- MoCr$_2$O$_9$ [Cmmm, No. 65]: PET-MAD-S 1.6 (machine-learned potential) volume 13.4 Å³/atom